An I atom (bonded to 3 Mo of the surface) of reacted TiI4 (split into I3Ti (on Mo) and I (on Mo)) on Mo(110) (clean surface) (coverage 0.89 per nm²) was studied in PBEsol ΔSCF on r2SCAN+rVV10 geometries (remark: its lab check passed, but had no case like this; other products may be lower), where its binding energy of the I 3d5/2 photoemission line (zero at the Fermi level, calibrated using one measured line) equals 620.22 eV.

An I atom (bonded to 3 W of the surface) of reacted HI (split into I (on W) and H (on W)) on W(110) (clean surface) (coverage 0.88 per nm²) was studied in RPBE ΔSCF on r2SCAN+rVV10 geometries (remark: its lab check passed, but had no case like this; other products may be lower), where its binding energy of the I 3d5/2 photoemission line (zero at the Fermi level, calibrated using one measured line) equals 620.34 eV.

An I atom (bonded to Hf; one of 3 alike) of intact adsorbed HfI4 on fluorinated monoclinic HfO2(-111), with 18.3 F per nm² (coverage 0.76 per nm²) was studied in PBEsol ΔSCF on r2SCAN+rVV10 geometries (remark: its lab check passed, but had no case like this; the surface is metastable, as it has a lower form; at best metastable, as a reacted form is lower; a bond of the surface opens), where its I 3d5/2 BE (vs. E<sub>vac</sub> of the adsorbate-free surface, one-point calibration to experiment) equals 625.18 eV.

Within r2SCAN ΔSCF on r2SCAN+rVV10 geometries, an I atom (in GeI2; bonded to Ge; one of 2 alike) of the adsorbed product of the step O-H* + O-GeI3* → (O)2GeI2* + HI (earlier: GeI4 binds at O-H and loses I as HI) on amorphous SiO2 with 4.1 OH per nm² (coverage 0.69 per nm²) (remark: its lab check passed, but had no case like this; one small patch, and a learned potential made the glass; the surface is metastable, as it has a lower form; the product may have lower forms) is found to have an I 3d5/2 BE (vs. E<sub>vac</sub> of the adsorbate-free surface, one-point calibration to experiment) of 626.52 eV.

An I atom (in I3Si; bonded to Si; one of 3 alike) of the adsorbed product of the step N-H* + SiI4 → N-SiI3* + HI on Si<sub>3</sub>N<sub>4</sub>(0001) (β phase, NH<sub>2</sub>: 6.0 nm⁻², NH: 6.0 nm⁻²) (coverage 0.67 per nm²) was studied in r2SCAN ΔSCF on r2SCAN+rVV10 geometries (remark: its lab check passed, but had no case like this; the product may have lower forms), where its I 3d5/2 BE (vs. E<sub>vac</sub> of the adsorbate-free surface, one-point calibration to experiment) equals 624.59 eV.

An I atom (bonded to Al; accepting 2 H bonds from O; one of 3 alike) of intact adsorbed AlI3 on hydroxylated α-Al2O3(0001), with 15.3 bridging OH per nm² (coverage 0.73 per nm²) was studied in PBEsol ΔSCF on r2SCAN+rVV10 geometries (remark: its lab check passed, but had no case like this), where its I 3d5/2 BE (vs. E<sub>vac</sub> of the adsorbate-free surface, one-point calibration to experiment) equals 622.86 eV.